We ran r2SCAN+rVV10 on RbNbOI4 [C2] and found that its mean electron effective mass is 1.80 m_e.
We ran r2SCAN+U on BaMn(SO4)2 [R-3] and found that its mean electron effective mass is 0.66 m_e.
When Rb2Ac2PaSe6 (rubidium actinium protactinium selenide) [C2/m] is calculated with r2SCAN+rVV10, the mean electron effective mass is 4.00 m_e.
When post-perovskite ZnNaF3 [Cmcm] is calculated with DFT (r2SCAN), the mean electron effective mass is 0.53 m_e.
When KMgMoCl6 (potassium magnesium molybdenum chloride) [P-31c] is calculated with r2SCAN+U+rVV10, the mean electron effective mass is 18.00 m_e.
We ran DFT (r2SCAN) on Gd3NiAlS7 (gadolinium nickel aluminum sulfide) [P6_3] and found that its mean electron effective mass is 7.20 m_e.
We ran r2SCAN+U on KBaVF6 [P3m1] and found that its mean electron effective mass is 39.00 m_e.
When AgMgRhCl6 (silver magnesium rhodium chloride) [P-31c] is calculated with DFT (r2SCAN), the mean electron effective mass is 2.60 m_e.